Calculations on InPbTe (C2/m) with LDA yield a density of states N(E) averaged over approximately E$_F$ ± 0.4 eV of 0.236 states/eV per atom.
Calculations on ordered NbMo$_{2.5}$W$_{0.5}$ (I4/mmm) with LAK (remark: doubtful: it includes the strain energy of another functional's geometry) yield a heat of formation of -0.05 eV per atom.
Calculations on barium carbide (C2/c) with r2SCAN (remark: doubtful: two programs disagree under PBEsol) yield a cell length c of 8.183 angstrom.
Calculations on Zr$_2$WAu (Fm$\bar{3}$m) with PET-OMat-S (machine-learned potential) (remark: without LO-TO splitting) yield a highest optical phonon frequency at Γ of 192 cm⁻¹.
With MACE-MPA-0 (machine-learned potential), we obtain for TiPt$_6$Pd (P4/mmm) (-2% biaxial strain in the (001) plane) a lowest ω$_{opt}$(Γ) (< 0 if imaginary) of 76.48 cm⁻¹.
Calculations on HfNi$_6$Al (P$\bar{6}$m2) with rev-vdW-DF2 yield a heat of formation of -0.45 eV per atom.
With PBEsol, we obtain for K$_2$ScBO$_4$ (I$\bar{4}$) a volume of 13.9 A^3/atom.
With PET-MAD-S 1.6 (machine-learned potential), we obtain for InAlB2Sb3P (Pmm2) a polycrystalline longitudinal sound velocity of 4.773 km/s, a transverse acoustic velocity v$_T$ in polycrystalline form of 2.630 km/s and a Debye temperature (elastic) of 310.0 K.